Computed values

According to r2SCAN ΔSCF on r2SCAN+rVV10 geometries, a Cl atom (bonded to In, and to Al of the surface) of intact adsorbed InCl3 on amorphous Al2O3 bearing 7.2 OH groups per square nanometer (adsorbate coverage of 0.90 per nm²) (remark: its lab check passed, but had no case like this; one small patch, and a learned potential made the glass; the surface is metastable, as it has a lower form; a bond of the surface opens) has a Cl 2p3/2 binding energy (referenced to the vacuum level of the adsorbate-free surface, calibrated to one measured line) of 203.59 eV.

At the rev-vdW-DF2//r2SCAN+rVV10 level, the reaction O-H* + Ru(tmm)(CO)3 → O-Ru(CO)3(tmm·H)* (Ru(tmm)(CO)3 = tricarbonyl(trimethylenemethane)ruthenium) at a full inhibitor layer of (3-aminopropyl)triethoxysilane (bound by APTES + H* → SiC7H18NO2* + C2H6O; 1.4 per nm²) on amorphous SiO2 surface bearing 4.1 OH groups per nm² (surface cell area 1.45 nm²) (remark: not checked against measurements; an unconfirmed saddle; one patch of a glass that a learned potential made; the slab has a lower form) shows an ETS relative to the separated reactants of 1.49 eV, a ΔE‡ (from the adsorbed state) of 2.03 eV and an inhibitor-induced shift in transition-state energy (inhibited minus uninhibited surface, each at its best site) of 1.25 eV.

At the HSE06 on r2SCAN+rVV10 geometries level, Al- and F-doped o-ZrO2 (Pca2₁), Al on 3.12% of cation sites and F on 1.56% of anion sites (fully relaxed, single Zr31AlO63F SQS) (remark: not checked against measurements) shows a calculated Eg (counting any defect levels) of 5.6 eV.

According to rev-vdW-DF2//r2SCAN+rVV10, the reaction Ru(PhEt)(Et-chd) → Ru(PhEt)* + Et-chd (Ru(PhEt)(Et-chd) = (1-ethyl-1,4-cyclohexadiene)(ethylbenzene)ruthenium) on amorphous TiO2 surface bearing 4.1 OH groups per nm² (surface cell area 1.46 nm²) (remark: r2SCAN+rVV10 missed its lab check on barriers; a higher saddle may lie on the way; a lower path may exist; its electronic state is in doubt; may be too low, as electrons probably enter the slab's coarsely sampled conduction band; one patch of a glass that a learned potential made) has an ETS relative to the separated reactants of 0.05 eV.

At the HSE06-D3(BJ)//r2SCAN+rVV10 level, CF3COOH adsorbed on amorphous HfO2 surface bearing 6.7 OH groups per nm² (surface cell area 1.19 nm²) (remark: not checked against measurements; one patch of a glass that a learned potential made) shows a molecular adsorption energy, E(surface + molecule) − E(surface) − E(molecule) of -1.09 eV.

According to r2SCAN-D4/SMD//B3LYP-D4 with no outer waters and a literature proton hydration energy, the aqueous-phase deprotonation reaction [CeO(H2O)6]²⁺ → [Ce(OH)3(H2O)4]⁺ + H⁺ (remark: the same calculation in ωB97M-V/SMD missed its lab check; the method's mean absolute error on like measurements is 4.0 log units) has an acid ionization constant (pK_a) at 25 °C of 2.8.

At the harmonic transition-state theory on rev-vdW-DF2 level, SiH2F_ads → SiHF_ads + H_ads on silicon-terminated Mo5Si3(110) (remark: this method missed its lab check on barriers; the barrier may be too low, as DFT didn't follow the whole path) shows a log10(k1/s⁻¹), forward step, T = 200 °C of 6.3, a log10(k1/s⁻¹), forward step, T = 300 °C of 7.4, a log10(k1/s⁻¹), forward step, T = 400 °C of 8.2 and a common logarithm of the rate constant of the back reaction in s⁻¹ per site, at 300 °C and unit coverages of 6.7.

According to rev-vdW-DF2, an adlayer of tmm on Ru(10-11) (0.93 nm² cell, tmm: trimethylenemethane) (remark: a forced packing, past saturation) has an average formation energy per adsorbate at a coverage of 5.4 nm⁻², relative to gas-phase CH4 and H2 of 3.90 eV.

At the rev-vdW-DF2 level, CoCp2 adsorbed on bare RuAl(110) (molecularly adsorbed at 1.00 per nm²) (remark: partly dissociated, with a bond stretched by over 18%; at best metastable, as a reacted form is lower in r2SCAN+rVV10) shows a shortest adsorbate–surface C–Ru distance of 2.13 Å.

At the dielectric-dependent range-separated hybrid r2SCAN level, coplanar Cl_Se–V_Se defect pair in 2D 2H-WSe2 (free-standing monolayer) (remark: such values missed their lab check) shows an ε(0/+) − Ev of 1.05 eV, an Ec − ε(0/+) of 1.52 eV, a (+1/0) charge transition level relative to the vacuum level of -4.71 eV, an ε(-/0) − Ev of 2.02 eV, an Ec − ε(-/0) of 0.56 eV and a (0/-1) charge transition level relative to the vacuum level of -3.75 eV.

At the r2SCAN with semicore states level, a Zn atom (bonded to 4 O at 1.93 to 1.99 Å) in a-InGaZnO4 (low density, 4.75 g/cc) (no defects, quench #4) (remark: such values missed their lab check; a learned potential made the glass) shows an electric quadrupole interaction constant C_Q(⁶⁷Zn) of -12.5 MHz.

At the RPBE at r2SCAN's lattice level, Cl on C's site next to interstitial O in 4H-SiC (space group P63mc) (4H polytype, charge -1, Cs symmetry) (remark: further local modes may be missing) shows an average distance between the defect O atom and 2 neighboring Si atoms of 1.710 Å.

According to PBE0-D3(BJ), gaseous Co(tBu-dad)2 (tBu-dad: 1,4-di-tert-butyl-1,4-diazabutadiene) has a d(Co-N), centre to ligand of 1.970 Å, an intrinsic atomic orbital charge on the central Co of 1.18 e and a q_Bader(Co), central atom of 1.19 e.

At the r2SCAN level, a pair of substitutional silicon (replacing aluminum) and interstitial hydrogen atoms in cubic aluminium (Al) (space group Fm-3m) (108 atoms in the defect-free supercell) (remark: not checked against measurements) shows a binding energy (most stable structure identified, positive for attraction and negative for repulsion) of 0.009 eV.

According to optB88-vdW//rev-vdW-DF2, the reaction Mo((CH3)3CN)(NH)* → Mo((CH3)3CN)* + NH* on Mo/N-terminated β-Mo2N(001) (remark: this method puts whole depositions too far uphill; the program warned about an electronic state) has a ΔEr (each adsorbed species calculated separately) of 0.89 eV.

At the RPBE//rev-vdW-DF2 level, the reaction CH2CHCCH2* → CH2CHCCH* + H* on Mo(110) shows an activation barrier relative to the adsorbed reactant of 0.31 eV.